crystal  system  theory  remark  result
a free-standing (110) film of 8 cation layers cut from tetragonal (P42/nmc) HfO2  indexed on a 3.6 × 3.6 × 5.2 Å cell, bare  LDA on r2SCAN+rVV10 geometries  not checked against measurements; it may have no barrier to the lower form; only metastable  surface energy per unit area (mean of both faces) 2.15 J/m^2; total energy relative to the bulk m-phase (P21/c) 550.1 meV per cation; magnitude of the vacuum-level offset between the two faces 0.01 eV
a free-standing (-101) film of 8 cation layers cut from monoclinic (P21/c) ZrO2  at -3% biaxial strain, bare  r2SCAN on r2SCAN+rVV10 geometries  not checked against measurements  surface energy per unit area (mean of both faces, relative to the equally strained crystal) 1.40 J/m^2; relative energy (unstrained monoclinic P21/c bulk taken as zero) 430.6 meV per cation; excess energy of the equally strained parent bulk over the zero-strain bulk monoclinic polymorph (P21/c) 67.0 meV per cation; magnitude of the vacuum-level offset between the two faces 0.00 eV